Calculated properties

compound & system & functional & remark & result \\
\hline
monoclinic (P21/c) HfO2 with Pb on 9.38% of the cation sites and compensating vacancies on 4.69% of the O sites & stress-free, one quasi-random Hf29Pb3O61 cell & r²SCAN+rVV10 & - & average Bader charge of Pb 1.35 e; average Bader charge of Hf 2.71 e; average Bader charge of O -1.35 e \\
non-polar orthorhombic (Pbcn) HfO2 with Pb on 3.12% of the cation sites and compensating vacancies on 1.56% of the O sites & stress-free, one quasi-random Hf31PbO63 cell & r²SCAN+rVV10 & - & average Bader charge of Pb 1.36 e; average Bader charge of Hf 2.73 e; average Bader charge of O -1.37 e \\
tetragonal (P42/nmc) ZrO2 with Pb on 9.38% of the cation sites and compensating vacancies on 4.69% of the O sites & stress-free, one quasi-random Zr29Pb3O61 cell & r²SCAN+rVV10 & the tetragonal cell is distorted, and is tetragonal only on average & average Bader charge of Pb 1.40 e; average Bader charge of Zr 2.69 e; average Bader charge of O -1.35 e \\
tetragonal (P42/nmc) Hf0.5Zr0.5O2 with Pb on 6.25% of the cation sites and compensating vacancies on 3.12% of the O sites & stress-free, one quasi-random Hf15Zr15Pb2O62 cell & r²SCAN+rVV10 & the tetragonal cell is distorted, and is tetragonal only on average & average Bader charge of Pb 1.40 e; average Bader charge of Hf 2.73 e; average Bader charge of Zr 2.69 e; average Bader charge of O -1.36 e \\
Pb-doped antipolar orthorhombic Pbca ZrO$_2$ with 6.25% Pb on the cation sites and 3.12% charge-compensating O vacancies on the O sites & σ = 0, single SQS configuration, Zr$_{30}$Pb$_2$O$_{62}$ & r²SCAN+rVV10 & - & average Bader charge of Pb 1.37 e; average Bader charge of Zr 2.68 e; average Bader charge of O -1.34 e \\